DFT results

We ran r²SCAN on orthorhombic AgAl₂LaPt₂ [Cccm, #66] (remark: doubtful: the cell and its end members may not have kept one structure) and found that its energy of mixing from LaAg3Al2 and LaPt3Al2 in the P6/mmm structure is 24.68 meV/atom.